{"formula": "LaPd", "sg": "Pm-3m, no. 221", "case": "(111) slab", "xc": "r2SCAN meta-GGA", "work function [eV]": 2.74}
{"formula": "Na8Pd4TeS7", "sg": "P1", "xc": "HSE06 hybrid DFT", "theoretical band gap [eV]": 1.80}
{"formula": "Lu2PtO2", "sg": "P-3m1, no. 164", "xc": "r²SCAN+rVV10", "volume [Å³/atom]": 15.7}
{"formula": "Li2HfTiRhIrGeSi", "sg": "R3m, no. 160", "case": "temperature: 900, bands: hse06, carriers: holes, doping: 19", "xc": "strained cells' levels (r²SCAN, without spin-orbit coupling)", "holes' deformation potential [eV]": 1.6}
{"formula": "Li2In3Sn3", "sg": "I-4m2, no. 119", "case": "(103) slab", "xc": "r2SCAN meta-GGA", "surface energy [J/m2]": 0.52}
{"formula": "SrOs2RhIrB4", "sg": "P2, no. 3", "case": "(30-1) slab", "xc": "r2SCAN meta-GGA", "work function [eV]": 4.42}
{"formula": "Na2MgSi", "sg": "P4/nmm, no. 129", "xc": "AMSET without the carriers' screening of phonons (r²SCAN's bands fitted to HSE06's, with spin-orbit coupling)", "share of polar phonons in the pure crystal's scattering of holes at 600 K [%]": 95, "ratio of the best axis's peak power factor with holes at 600 K by AMSET to the worst axis's at that doping": 1.2, "peak power factor with holes at 600 K by AMSET along the best axis [μW/(cm K²)]": 31.7, "conductivity with 10¹⁹ holes per cm³ at 600 K by AMSET [S/cm]": 44, "mobility with 10¹⁹ holes per cm³ at 600 K by AMSET [cm²/(V s)]": 27}
{"formula": "In4PH4I5", "sg": "P-4", "xc": "r²SCAN+rVV10", "formation energy [eV/atom]": -0.31}
{"formula": "ZnAl2Te4 (zinc aluminum telluride)", "sg": "P-42c, no. 112", "case": "(101) slab", "xc": "r2SCAN meta-GGA", "ionization potential [eV]": 5.45}
{"formula": "9R Li", "sg": "R-3m", "xc": "isotropic Eliashberg theory in r²SCAN", "superconducting temperature by isotropic Eliashberg theory in r2SCAN, with any correction for spin-orbit coupling [K]": 0.2}
{"formula": "Hf2O3 (hafnium sesquioxide)", "sg": "P-4m2, no. 115", "xc": "r2SCAN meta-GGA", "volume [Å³/atom]": 11.0}
{"formula": "Ti4PdB6", "sg": "P-6m2, no. 187", "xc": "r2SCAN meta-GGA", "density [g/cm³]": 5.53, "energy above competing phases [meV/atom]": 42, "cohesive energy [eV/atom]": 6.43, "states at Fermi level [per eV per atom]": 0.48}
{"formula": "LiBi3S5", "sg": "C2/m, no. 12", "case": "(001) slab", "xc": "r²SCAN+rVV10", "ionization potential [eV]": 5.02}
{"formula": "Ge2TeSe", "sg": "R3m", "xc": "r²SCAN+rVV10", "formation energy [eV/atom]": -0.10}
{"formula": "AgGaSi2P4", "sg": "I-4, no. 82", "xc": "r2SCAN meta-GGA", "formation energy [eV/atom]": -0.26}
{"formula": "AcCdGa3", "sg": "I-4m2, no. 119", "case": "spin-orbit: if heavy", "xc": "Ziman's formula (on r²SCAN's electron-phonon coupling, with PBEsol's spin-orbit correction)", "rise of the phonon-limited resistivity with temperature at 300 K in r2SCAN, with any correction for spin-orbit coupling [% per K]": 0.346}
{"formula": "ScSbS3", "sg": "Pnma", "xc": "r²SCAN+D4", "magnetic moment [μB/atom]": 0.00}
{"formula": "Zn7CoTe8", "sg": "Pmm2, no. 25", "xc": "Boltzmann equation in r²SCAN+rVV10", "remark": "without scattering by spins", "ratio of the best direction's lattice thermal conductivity to the worst's at 300 K by the Boltzmann equation in r2SCAN": 1.08, "lattice thermal conductivity in its worst direction at 300 K by the Boltzmann equation in r2SCAN [W/(m K)]": 18.40, "mean lattice thermal conductivity at 300 K by the Boltzmann equation in r2SCAN [W/(m K)]": 19.03, "mean lattice thermal conductivity in r2SCAN with dispersion forces at 300 K in grains of 50 nm [W/(m K)]": 4.3}
{"formula": "Ca3WN3", "sg": "Cmcm, no. 63", "case": "start: r²SCAN", "xc": "G0W0@r²SCAN", "lifetime of electrons at 2 eV by G0W0 [fs]": 1.7, "inelastic mean free path of electrons at 2 eV by G0W0 [nm]": 0.6, "inelastic mean free path of electrons at 5 eV by G0W0 [nm]": 0.3}
{"formula": "Hf6VN7", "sg": "R-3", "xc": "r2SCAN meta-GGA", "formation energy [eV/atom]": -1.80}
{"formula": "NaBiTe2", "sg": "Fd-3m, no. 227", "xc": "r²SCAN+rVV10", "density [g/cm³]": 6.30, "energy above competing phases [meV/atom]": -60, "cohesive energy [eV/atom]": 2.81}
{"formula": "Ba4ScO4", "sg": "I4/m, no. 87", "xc": "GGA-PBEsol", "volume [Å³/atom]": 20.7}
{"formula": "CsAu3", "sg": "R-3m, no. 166", "xc": "r²SCAN, for the best-conducting or the mean polarisation", "photon energy at which transitions between bands give an ε2 of 1 for the best-conducting or the mean polarisation [eV]": 1.48}
{"formula": "Ge2SbAs3", "sg": "P3m1, no. 156", "xc": "r²SCAN+rVV10", "theoretical band gap [eV]": 0.00}